Simulation summary

[PBEsol] cobalt aluminide (space group Pm-3m), free-standing (110) nanofilm (thickness 0.8 nm), slab of 4 atomic layers, ordered H adlayer (8.9 atoms/nm²) on the top surface: adsorption height of H relative to the highest film atom = 0.88 Å, minimum distance between adsorbed H and its nearest Co neighbor = 1.71 Å
[r²SCAN] Ru (space group P63/mmc), free-standing 0.7 nm thick (10-10) film, 6 atomic layers, both faces Ru-terminated and cut 0.78 Å above the next layer, with 8.7 H atoms/nm² adsorbed in an ordered layer on the top face (remark: magnetic here, unlike the bulk, perhaps spuriously): adsorption height of H relative to the highest film atom = 1.18 Å, minimum distance between adsorbed H and its nearest Ru neighbor = 1.80 Å